Within GGA-PBEsol, ordered Fe2Pt2Al0.5Ga0.5 (space group P2/m) is found to have an alloy formation enthalpy from the C2/m parent compounds Fe2Pt2Al and Fe2Pt2Ga of -1.182 meV per atom, a Poisson's ratio (Voigt–Reuss–Hill average) of 0.367, a polycrystalline P-wave velocity of 4.556 km s⁻¹, a speed of sound (shear waves, polycrystal) of 2.088 km s⁻¹ and a Debye temperature from elastic constants of 294.9 K.